Computed values

WC run on Co2MnWP2 in Pmn21 (remark: doubtful: it includes the strain energy of another functional's geometry) finished: formation energy referenced to the Pnma phases of CoWP and CoMnP = 29.35 meV per atom